Crystal, System, Functional, Remark, Result
AlAs, "Ti_Al center, q = +1, n_def = 1 × 10²⁰ cm⁻³, no scattering by free carriers", r²SCAN + T-matrix and Boltzmann transport, this method missed its lab check on dopants that give free carriers; the defect's scattering is probably a little low, lattice thermal conductivity at 200 K 62.0 W/(m K); lattice thermal conductivity at 400 K 35.8 W/(m K); lattice thermal conductivity at 600 K 25.5 W/(m K)
SeO + Br⁺ + 2e⁻ channel in the electron ionization of gas-phase SeOBr, -, r²SCAN-D4//ωB97X-D3(BJ), not checked against measurements, thermochemical threshold energy at 0 K 13.77 eV
a-In–Ga–Zn–O with cation ratio In:Ga:Zn = 1:1:4, "O atom (bonded to 3 In and 1 Ga at 2.09 to 2.29 Å), defect-free quenched configuration #1", HSE06 on r²SCAN geometries, such values missed their lab check; a learned potential made the glass, quadrupole coupling C_Q of ¹⁷O -1.89 MHz
interstitial hydrogen in low-density amorphous InGaZnO4 (4.75 g/cm³), -, r2SCAN meta-GGA, a learned potential made the glass; not checked against measurements; the RPA puts such levels lower in energy, "standard deviation over sites of the transition level (+1/-1, counting only the hydride at -1) 0.18 eV"
the reaction Mo((CH3)3CN)(NH)* → Mo(NH)* + (CH3)3CN* on Mo/N-terminated β-Mo2N(001), -, rev-vdW-DF2, this method puts whole depositions too far uphill; the program warned about an electronic state, reaction energy (each species adsorbed separately) 1.14 eV
isolated neutral Cr–Ni diatomic system, "lowest-energy electronic solution found, vs. two non-interacting atoms", scalar-relativistic LDA, not checked against measurements, interaction energy (0.25 Å apart) 7329.0 eV; interaction energy (0.3 Å apart) 4711.5 eV; interaction energy (0.35 Å apart) 3198.7 eV; interaction energy (0.4 Å apart) 2271.1 eV; interaction energy (0.45 Å apart) 1597.0 eV; interaction energy (0.5 Å apart) 1112.3 eV
"NiAl(110) surface carrying 13.0 adsorbed oxygen atoms per nm², with no adsorbates beforehand", 0.92 nm^2 surface supercell, r²SCAN+rVV10, "a rebuilt layer, which a real surface needn't reach; r2SCAN+rVV10's magnetism here may be an artefact", number of broken back bonds in the cell 58
baddeleyite-type HfO2, "Ru_i center, spin state with total moment 1 μB for defect charge +1 and 0 μB for defect charge 0", HSE06 hybrid DFT, -, mass-weighted displacement ΔQ between the charge states (+1/0) 2.75 amu^½ Å; largest displacement of an atom between the charge states (+1/0) 0.14 Å